Calculations on an In atom (bonded to 5 O; 3.78 Å from the defect) at an O vacancy (charge 0; the missing O was bonded to 1 In and 2 Zn; nearest metals Zn at 1.9 Å, In at 1.9 Å, Zn at 2.3 Å, Ga at 2.8 Å and Ga at 3.0 Å) in amorphous InGaZnO₄ with DFT (r2SCAN) (remark: not checked against measurements; a learned potential made the glass; with the core hole its sign may differ) yield an In 1s XPS binding energy shift (initial-state approximation) referenced to the mean of all In sites in the defect-free film of 0.25 eV and a defect-induced initial-state shift in the In 1s binding energy of the same atom of 0.18 eV.